binary-encounter-Bethe (BEB) theory on G0W0 levels//ωB97X-D3(BJ) run on gaseous MoS3, name: molybdenum trisulfide (remark: not checked against measurements) finished: electron-impact TICS at 10 eV = 0.331 Å², electron-impact TICS at 12 eV = 1.80 Å², electron-impact TICS at 15 eV = 5.11 Å², electron-impact TICS at 20 eV = 9.32 Å², electron-impact TICS at 30 eV = 14.4 Å², electron-impact TICS at 50 eV = 17.4 Å²
binary-encounter-Bethe (BEB) theory on G0W0 levels//ωB97X-D3(BJ) run on gaseous Ir(O2CH), name: (formato)iridium (remark: not checked against measurements; a ground state's spin is unsure) finished: electron-impact TICS at 10 eV = 0.489 Å², electron-impact TICS at 12 eV = 1.45 Å², electron-impact TICS at 15 eV = 3.17 Å², electron-impact TICS at 20 eV = 5.81 Å², electron-impact TICS at 30 eV = 9.38 Å², electron-impact TICS at 50 eV = 12.3 Å²
binary-encounter-Bethe (BEB) theory on G0W0 levels//ωB97X-D3(BJ) run on gaseous AlMe2(CH2tBu), name: dimethyl(neopentyl)aluminium (remark: not checked against measurements) finished: electron-impact TICS at 10 eV = 0.0829 Å², electron-impact TICS at 12 eV = 0.803 Å², electron-impact TICS at 15 eV = 3.48 Å², electron-impact TICS at 20 eV = 9.48 Å², electron-impact TICS at 30 eV = 17.7 Å², electron-impact TICS at 50 eV = 23.9 Å²
binary-encounter-Bethe (BEB) theory on G0W0 levels//ωB97X-D3(BJ) run on gaseous Sn(SMe)4, name: tetrakis(methanethiolato)tin (remark: not checked against measurements) finished: electron-impact TICS at 10 eV = 0.709 Å², electron-impact TICS at 12 eV = 3.08 Å², electron-impact TICS at 15 eV = 7.46 Å², electron-impact TICS at 20 eV = 15.4 Å², electron-impact TICS at 30 eV = 25.7 Å², electron-impact TICS at 50 eV = 32.6 Å²
binary-encounter-Bethe (BEB) theory on G0W0 levels//ωB97X-D3(BJ) run on gaseous PF2, name: phosphorus difluoride (remark: not checked against measurements) finished: electron-impact TICS at 10 eV = 0.0627 Å², electron-impact TICS at 12 eV = 0.222 Å², electron-impact TICS at 15 eV = 0.507 Å², electron-impact TICS at 20 eV = 1.30 Å², electron-impact TICS at 30 eV = 2.92 Å², electron-impact TICS at 50 eV = 4.52 Å²
binary-encounter-Bethe (BEB) theory on G0W0 levels//ωB97X-D3(BJ) run on gaseous Nb(SiH3)Cl4, name: tetrachloro(silyl)niobium (remark: not checked against measurements) finished: electron-impact TICS at 10 eV = 0.0658 Å², electron-impact TICS at 12 eV = 0.501 Å², electron-impact TICS at 15 eV = 3.52 Å², electron-impact TICS at 20 eV = 9.47 Å², electron-impact TICS at 30 eV = 16.9 Å², electron-impact TICS at 50 eV = 22.2 Å²
binary-encounter-Bethe (BEB) theory on G0W0 levels//ωB97X-D3(BJ) run on gaseous CClBr2I, name: dibromochloroiodomethane (remark: not checked against measurements) finished: electron-impact TICS at 10 eV = 0.0139 Å², electron-impact TICS at 12 eV = 1.24 Å², electron-impact TICS at 15 eV = 4.32 Å², electron-impact TICS at 20 eV = 9.08 Å², electron-impact TICS at 30 eV = 14.9 Å², electron-impact TICS at 50 eV = 18.8 Å²
binary-encounter-Bethe (BEB) theory on G0W0 levels//ωB97X-D3(BJ) run on gaseous SiF2(NEt2), name: (diethylamido)difluorosilicon (remark: not checked against measurements) finished: electron-impact TICS at 10 eV = 0.187 Å², electron-impact TICS at 12 eV = 0.603 Å², electron-impact TICS at 15 eV = 1.79 Å², electron-impact TICS at 20 eV = 5.41 Å², electron-impact TICS at 30 eV = 11.4 Å², electron-impact TICS at 50 eV = 16.7 Å²
binary-encounter-Bethe (BEB) theory on G0W0 levels//ωB97X-D3(BJ) run on gaseous RhCl(PF3), name: chloro(trifluorophosphine)rhodium (remark: not checked against measurements; a ground state's spin is unsure) finished: electron-impact TICS at 10 eV = 0.0262 Å², electron-impact TICS at 12 eV = 0.732 Å², electron-impact TICS at 15 eV = 2.46 Å², electron-impact TICS at 20 eV = 5.23 Å², electron-impact TICS at 30 eV = 9.73 Å², electron-impact TICS at 50 eV = 13.7 Å²
binary-encounter-Bethe (BEB) theory on Hartree-Fock orbitals with an ωB97M-V threshold run on gaseous CoCl2(NHMe2), name: dichloro(dimethylamine)cobalt (remark: not checked against measurements) finished: electron-impact TICS at 10 eV = 0.0116 Å², electron-impact TICS at 12 eV = 0.280 Å², electron-impact TICS at 15 eV = 2.06 Å²
binary-encounter-Bethe (BEB) theory on Hartree-Fock orbitals with an ωB97M-V threshold run on gaseous GaMe3(thf), name: trimethyl(tetrahydrofuran)gallium (remark: not checked against measurements) finished: electron-impact TICS at 10 eV = 0.430 Å², electron-impact TICS at 12 eV = 1.12 Å², electron-impact TICS at 15 eV = 2.93 Å², electron-impact TICS at 20 eV = 7.90 Å², electron-impact TICS at 30 eV = 15.4 Å², electron-impact TICS at 50 eV = 21.9 Å²